Computed values

O vacancy near the amorphous HfO$_{2}$/amorphous In$_{2}$O$_{3}$ interface, 4.1 Å from interface 1 in a-HfO$_{2}$, coordinated by 4 Hf | TASK (remark: one site in one model; shallow levels aren't counted; the defect moves or rebonds away from this site; a lower structure may be missing) | equilibrium charge state over the entire bandgap of amorphous In$_{2}$O$_{3}$: 2 e